| crystal | space group | case | functional | remark | result |
|---|---|---|---|---|---|
| InGaSSe2 | Cc, No. 9 | -1% biaxial strain in the (010) plane | r2SCAN | - | lattice parameter along the a axis 6.840 Å; unit-cell parameter b 11.89 Å; unit-cell parameter c 6.822 Å; D_calc 4.763 g/cm3; average nearest-neighbor distance ⟨d_NN⟩ 2.343 Å; shortest Ga–neighbor distance in the first coordination shell 2.210 Å |
| Cs2YbCl4 | I4/mmm, No. 139 | -0.75% biaxial strain in the (001) plane | PBEsol | doubtful | lattice parameter along the a axis 5.228 Å; shortest Cl–neighbor distance in the first coordination shell 2.614 Å; longest Cl bond length in the first coordination shell 2.672 Å |
| In2Ga2AsP3 | R3m | at 2 GPa | r2SCAN | - | lattice parameter along the a axis 3.998 Å; unit-cell parameter c 40.15 Å; D_calc 4.813 g/cm3; average nearest-neighbor distance ⟨d_NN⟩ 2.368 Å; shortest P–neighbor distance in the first coordination shell 2.179 Å; longest P bond length in the first coordination shell 2.437 Å |
| Ni2SnSb | P-6m2 | - | r2SCAN | - | lattice parameter along the a axis 3.938 Å; unit-cell parameter c 5.061 Å; D_calc 8.742 g/cm3; average nearest-neighbor distance ⟨d_NN⟩ 2.552 Å; shortest Sn–neighbor distance in the first coordination shell 2.609 Å; longest Sn bond length in the first coordination shell 2.609 Å |
| Ga3AlN2P2 | Cm | -0.75% uniaxial strain along [010] | r2SCAN | - | lattice parameter along the a axis 12.87 Å; unit-cell parameter b 3.477 Å; unit-cell parameter c 6.092 Å; D_calc 4.465 g/cm3; average nearest-neighbor distance ⟨d_NN⟩ 2.058 Å; shortest Ga–neighbor distance in the first coordination shell 1.970 Å |
| Al3NP2 | Imm2, No. 44 | at 10 GPa | HSE06 | - | lattice parameter along the a axis 3.496 Å; unit-cell parameter b 10.68 Å; unit-cell parameter c 4.895 Å; D_calc 2.851 g/cm3; average nearest-neighbor distance ⟨d_NN⟩ 2.017 Å; shortest N–neighbor distance in the first coordination shell 1.865 Å |
| Sc2O2S | P-3m1, No. 164 | -3% uniaxial strain along [0001] | r2SCAN | - | lattice parameter along the a axis 3.572 Å; unit-cell parameter c 6.080 Å; D_calc 3.806 g/cm3; average nearest-neighbor distance ⟨d_NN⟩ 2.219 Å; shortest Sc–neighbor distance in the first coordination shell 2.100 Å; longest Sc bond length in the first coordination shell 2.124 Å |
| Li2H4O2BrI | Pmm2 | - | r2SCAN | - | lattice parameter along the a axis 4.211 Å; unit-cell parameter b 6.192 Å; unit-cell parameter c 5.458 Å; D_calc 2.995 g/cm3; average nearest-neighbor distance ⟨d_NN⟩ 1.501 Å; average distance d_avg from Li to the 2 nearest atoms 2.041 Å |
| Na2Rh | Fm-3m | - | r2SCAN | - | lattice parameter along the a axis 6.906 Å; D_calc 3.002 g/cm3; average nearest-neighbor distance ⟨d_NN⟩ 2.991 Å; shortest Na–neighbor distance in the first coordination shell 2.991 Å; longest Na bond length in the first coordination shell 2.991 Å |
| ZrIrPdAl | F-43m, No. 216 | - | r2SCAN | - | lattice parameter along the a axis 6.375 Å; D_calc 10.69 g/cm3; average nearest-neighbor distance ⟨d_NN⟩ 2.760 Å |
| Zr2PdSi2 | Immm, No. 71 | - | r2SCAN | - | lattice parameter along the a axis 3.809 Å; unit-cell parameter b 5.405 Å; unit-cell parameter c 8.249 Å; D_calc 6.747 g/cm3; average nearest-neighbor distance ⟨d_NN⟩ 2.557 Å |
| K2AgSbO4 | I-4, No. 82 | +1% biaxial strain in the (001) plane | r2SCAN | - | lattice parameter along the a axis 6.406 Å; unit-cell parameter c 7.150 Å; D_calc 4.208 g/cm3; average nearest-neighbor distance ⟨d_NN⟩ 2.171 Å; shortest Sb–neighbor distance in the first coordination shell 1.892 Å; longest Sb bond length in the first coordination shell 1.892 Å |
| Pt3Cu | P4/mmm, No. 123 | - | r2SCAN | - | lattice parameter along the a axis 2.746 Å; unit-cell parameter c 7.631 Å; D_calc 18.72 g/cm3; average nearest-neighbor distance ⟨d_NN⟩ 2.669 Å; average distance d_avg from Pt to the 12 nearest atoms 2.749 Å |
| FeGa2Te4 | P-42m, No. 111 | -3.6% uniaxial strain along [001] | r2SCAN | not the ground state | lattice parameter along the a axis 5.982 Å; unit-cell parameter c 5.927 Å; D_calc 5.524 g/cm3; average nearest-neighbor distance ⟨d_NN⟩ 2.624 Å; shortest Ga–neighbor distance in the first coordination shell 2.647 Å; longest Ga bond length in the first coordination shell 2.647 Å |
| Lu2HfC2 | Immm, No. 71 | - | r2SCAN | - | lattice parameter along the a axis 3.349 Å; unit-cell parameter b 4.894 Å; unit-cell parameter c 10.21 Å; D_calc 10.96 g/cm3; average nearest-neighbor distance ⟨d_NN⟩ 2.342 Å; average distance d_avg from Lu to the 4 nearest atoms 2.424 Å |
| AlB3N4 | P-43m, No. 215 | -3% uniaxial strain along [111] | r2SCAN | - | lattice parameter along the a axis 3.797 Å; D_calc 3.504 g/cm3; average nearest-neighbor distance ⟨d_NN⟩ 1.602 Å; shortest N–neighbor distance in the first coordination shell 1.574 Å; longest N bond length in the first coordination shell 1.768 Å; mean lateral strain ε_lat 0.457 % |